PBEsol run on orthorhombic Ti₅In₃ in Cmmm, No. 65, neutral Inᵢ defect, supercell of 32 atoms, under indium-rich conditions finished: formation energy = 3.23 eV
LDA run on tetragonal NaTlO₂(101) surface in I4₁/amd, No. 141, 12.8 Å thick film finished: CBM depth below vacuum = 3.99 eV